First-principles data

According to DFT (PBEsol), InCa2KBr6 [R3, no. 146] has a bulk elastic modulus of 21 GPa.
According to DFT (PBEsol), VZrHfN3 [P63mc, no. 186] has a bulk elastic modulus of 282 GPa.
According to PET-OMat-S (machine-learned potential), Mn2N [Pnnm] has a bulk elastic modulus of 126 GPa.
At the MACE-MPA-0 (machine-learned potential) level, In2NiPd [Fm-3m, no. 225] shows a bulk elastic modulus of 116 GPa.
According to PET-OMAD-S (machine-learned potential), AlGaSrS4 [P4/nbm, no. 125] has a bulk elastic modulus of 38 GPa.
At the GAM level, InCoIrSc [F-43m, no. 216] shows a bulk elastic modulus of 138 GPa.
According to DFT (PBEsol), Al4SrBa [Imm2, no. 44] has a bulk elastic modulus of 44 GPa.
At the PET-MAD-S 1.6 (machine-learned potential) level, NbSiP [P4/nmm, no. 129] shows a bulk elastic modulus of 153 GPa.
At the PET-OMat-S (machine-learned potential) level, CaBaN12 [Pm, no. 6] shows a bulk elastic modulus of 34 GPa.
According to PET-OMat-S+D3(BJ) (machine-learned potential), ZnMg5S2Te4 [Cm, no. 8] has a bulk elastic modulus of 44 GPa.
At the DFT (PBEsol) level, FeW3 [R-3m, no. 166] shows a bulk elastic modulus of 287 GPa.
At the DFT (PBEsol) level, Bi2BeK2Cs2 [R-3m, no. 166] shows a bulk elastic modulus of 12 GPa.
At the SevenNet-0 (machine-learned potential) level, NbTiZr2N4 [I4/mmm, no. 139] shows a bulk elastic modulus of 281 GPa.
At the DFT (PBEsol) level, Cd2PtAg [P4/mmm] shows a bulk elastic modulus of 122 GPa.
At the SevenNet-l3i5 (machine-learned potential) level, GaPV2O8 [C2/m, no. 12] shows a bulk elastic modulus of 90 GPa.
According to HISS, In2Ni [Fm-3m, no. 225] has a bulk elastic modulus of 96 GPa.
According to DFT (PBEsol), SnHgNa2Se4 [I-4, no. 82] has a bulk elastic modulus of 24 GPa.
At the PET-MAD-S 1.6+D3(BJ) (machine-learned potential) level, Ba5V4O15 [P-3m1] shows a bulk elastic modulus of 116 GPa.
At the DFT (PBEsol) level, Nb4Ta3Zr [P4/mmm, no. 123] shows a bulk elastic modulus of 174 GPa.
According to DFT (r2SCAN), GaN [P42/mnm, no. 136] has a bulk elastic modulus of 185 GPa. In experiments on GaN (hexagonal), the bulk modulus is 210 GPa (derived from measured elastic constants, Brillouin scattering).
At the hybrid DFT (HSE06) level, Al4Ga2ZnLa [P4/mmm, no. 123] shows a bulk elastic modulus of 74 GPa.
According to SevenNet-0 (machine-learned potential), AuSr2LiO4 [P4/mmm, no. 123] has a bulk elastic modulus of 84 GPa.
According to SevenNet-0 (machine-learned potential), Zr2Sn [Cmmm] has a bulk elastic modulus of 101 GPa.
According to MACE-MPA-0 (machine-learned potential), AlGaCdSe3Te [P1, no. 1] has a bulk elastic modulus of 33 GPa.